Computed values

Q: What does MACE-MPA-0 (machine-learned potential) give for IrNbPtRh in Pmmm?
A: The bulk modulus is 309 GPa.

Task: estimate the PBEsol result for Li2GaScO4 in P2/m.
Answer: bulk modulus 122 GPa

Task: estimate the PBEsol result for ZrNbAlC in P-3m1.
Answer: bulk modulus 154 GPa

Task: estimate the PET-OMat-S (machine-learned potential) result for AuMg2Ni in P4/mmm.
Answer: bulk modulus 85 GPa

Q: What does LDA give for S4TeZr in P2/m?
A: The bulk modulus is 41 GPa.

Task: estimate the PBEsol result for Ag2Au4In in Cm.
Answer: bulk modulus 139 GPa

Q: What does PET-MAD-S 1.6 (machine-learned potential) give for AsH4P3Ra4 in R3m?
A: The bulk modulus is 31 GPa.

Task: estimate the HSE06 result for AlNiZnZr in P-3m1.
Answer: bulk modulus 124 GPa